Computed values

Formula  Symmetry  System  Theory  Result
(001)-oriented tetragonal C5Ta5W2 surface  P4/nmm  slab: large  learned potential, on a structure that it relaxed and DFT didn't  H adsorption energy from a machine-learned potential (geometry optimized with that potential, not DFT) 0.24 eV; S adsorption energy from a machine-learned potential (geometry optimized with that potential, not DFT) -0.60 eV; ΔE_H* − ΔE_S* (ML potential, geometry relaxed by the same potential and not by DFT) 0.84 eV
TiTaC2  R-3m  (10-14) surface, slab: large  learned potential, on a structure that it relaxed and DFT didn't  H adsorption energy from a machine-learned potential (geometry optimized with that potential, not DFT) 0.11 eV